Computed values

At the r2SCAN with spin-orbit coupling level, CdI2-type palladium ditelluride shows a momentum-space distance between the Weyl points closest to the Fermi energy, calculated with r2SCAN of 0.00 Å⁻¹.